Simulation summary

Ru_i in amorphous Hf2Si2O5N2, in charge state 0, mean value across supercells | DD-PBE0 on r2SCAN geometries (remark: not checked against measurements; a learned potential made the glass) | Em for migration 10 Å away from the lowest-energy site: 2.72 eV